{"formula": "alpha-Al2O3", "sg": "R-3c", "case": "Vac_O–Vac_O complex, charge +1, spin 1/2, about Ci symmetry, nucleus: Al with 5 O at 1.80 to 1.97 Å, 2.92 Å from the atom with the most spin, mean of 2 alike", "xc": "PBEsol on HSE06 geometries", "remark": "the isotropic part lacks core polarization", "isotropic ²⁷Al HFCC [MHz]": 30.2, "b(²⁷Al) = (A∥ − A_iso)/2 [MHz]": 4.62}
{"formula": "w-AlN", "case": "N_i defect, charge -2, spin 1/2, about Cs symmetry, nucleus: Al with 4 N at 1.77 to 1.90 Å, 3.1 Å from the atom with the most spin", "xc": "r2SCAN on HSE06 geometries", "remark": "this charge is never the stable one; the isotropic part lacks core polarization", "isotropic ²⁷Al HFCC [MHz]": -12.8, "b(²⁷Al) = (A∥ − A_iso)/2 [MHz]": 1.17}